crystal & case & theory & remark & result \\
\hline
bare Ru(0001) slab & reaction [C12H28NSi]* + HfCl4 → Cl* + [C12H28NSi]HfCl3* at a full inhibitor layer of (dimethylamino)dimethyl(octyl)silane (bound by SiMe2(nOct)(NMe2) → SiC12H28N* + ½ H2; 1.9 per nm²), less one molecule per cell,, at a gas pressure of 10 Pa, in a 1.57 nm² simulation cell & transition-state theory on rev-vdW-DF2//r2SCAN+rVV10 & not checked against measurements; from a constrained structure, not a true saddle; the reference layer relaxed to a lower form; with estimated vibrations & lg(k/s⁻¹) for the reaction starting from the adsorbed state, 250 °C 4.8 \\
NH$_{2}$/H-terminated Si(100)-(2×1) (one of each per dimer, all NH$_{2}$ on the same side of the dimer row) & reaction N-H* + RuCp2 → N-Ru(C5H5)* + CpH (RuCp2 = bis(cyclopentadienyl)ruthenium), at a gas pressure of 10 Pa, in a 1.18 nm² simulation cell & transition-state theory on rev-vdW-DF2//r2SCAN+rVV10 & this method missed its lab check on sticking probabilities; a higher saddle may lie on the way; with estimated vibrations & Arrhenius activation energy for reaction from the adsorbed state (250 °C) 2.07 eV; lg(k/s⁻¹) for the reaction starting from the adsorbed state, 250 °C -6.4; log10(k$_{rev}$/s⁻¹) at 250 °C 8.9; log10 of the reaction probability per impingement at T = 250 °C -18.1 \\